formula & symmetry & method & remark & lowest optical phonon at the zone centre (negative if imaginary) [cm⁻¹] \\
\hline
AsFe2I & P-6m2, #187 & PBEsol & - & 90.05 \\
Cl4LaRb & R-3m, #166 & PET-OMAD-S (machine-learned potential) & - & 74.77 \\
ordered Cd0.4Zn0.6S0.6Se0.4 & R3m, #160 & LDA & - & 31.05 \\
GeRuTi & P4/nmm, #129 & PET-MAD-S 1.6 (machine-learned potential) & - & 145.9 \\
BiLa4Sb & I4mm, #107 & PBE & - & 50.55 \\
NiAgCu2 & P4mm & EAM (force field) & doubtful: it relaxed to a cell whose proportions differ from the given one's by over 8% & 91.16 \\
Fe2Mn & P-3m1, #164 & SevenNet-l3i5 (machine-learned potential) & - & 114.4 \\
Hf5CN4 & I4/m & PBE & - & 120.0 \\